DFT results

MACE-MPA-0 (machine-learned potential) run on AgSrO2 [Cmmm] finished: arithmetic mean of the Voigt and Reuss shear moduli = 37.49 GPa, VRH-averaged elastic modulus E = 97.06 GPa, isotropic Poisson ratio (VRH) = 0.294, polycrystalline longitudinal sound velocity = 4.666 km/s, polycrystalline shear wave velocity = 2.519 km/s, θD from elastic constants = 332.3 K
DFT (PBEsol) run on SnSrS2 [Amm2] finished: volume = 24.0 Å^3/atom
HSE06+D3(BJ) run on hexagonal Sb2Te [P-3m1], -1.5% [11-20] uniaxial strain finished: DOS within ~0.2 eV of EF = 0.080 states/eV per atom, strain energy = 1.182 meV atom⁻¹, axial stress under uniaxial loading (tensile positive) = -0.809 GPa
HSE06 hybrid DFT run on AgSc3CdMg [I4/mmm], -1% biaxial strain parallel to (110) finished: theoretical bandgap energy = 0.00 eV